[PBEsol] Co₂Si [No. 194]: D(E) averaged from about 0.2 eV below to about 0.2 eV above EF = 0.939 states/eV per atom
[r2SCAN] In₂Ga₂P₃As [No. 160], +1% uniaxial strain along [0001]: strain-induced change in total energy = 0.951 meV atom⁻¹, tension-positive uniaxial stress = 1.308 GPa